We ran HSE06 on r2SCAN geometries on an O atom (bonded to 1 In, 2 Ga and 1 Zn at 1.93 to 2.28 Å) in amorphous InGaZnO4 generated with a cooling rate of 3 K/ps (melt-quench model no. 3, without defects) (remark: such values missed their lab check; a learned potential made the glass) and found that its ¹⁷O quadrupolar coupling constant C_Q is 3.63 MHz.